Simulation summary

Task: estimate the PBEsol result for orthorhombic Np₂KTe₆ [Immm] ((001) biaxial strain, ε = +3%).
Answer: longest Np–neighbour distance in the first coordination sphere 3.217 Å and strain perpendicular to the (001) plane -3.398 %